Q: What does PBE+D3 give for the (0001) face of rhombohedral InCu3O2 (R-3m) (13.0 Å thick film)?
A: The electron affinity is 4.1 eV.

Q: What does revPBE give for the (100) face of rutile SnO2 (11.9 Å thick film)?
A: The electron affinity is 6.3 eV.
In experiments on SnO2 (P42/mnm), the electron affinity is 4.8 eV.

Task: estimate the LDA result for a sheet of MgSn2GeO4 (remark: doubtful).
Answer: electron affinity 3.1 eV

Task: estimate the PBEsol result for the (001) face of rock-salt MgSe (16.3 Å thick film).
Answer: electron affinity 3.4 eV